We ran HSE06 on As2CaCd2 in P-3m1 and found that its calculated VBM–CBM gap is 1.10 eV.